| compound | space group | method | density [g cm⁻³] | average distance from each atom to its closest neighbor [Å] | a-axis lattice constant [Å] | unit-cell parameter c [Å] | average distance from the Cu site to its 3 nearest neighbors [Å] |
|---|---|---|---|---|---|---|---|
| CuYTe2 (copper yttrium telluride) | R3m | r2SCAN+D3(BJ) | 5.257 | 2.743 | 4.423 | 22.80 | 2.570 |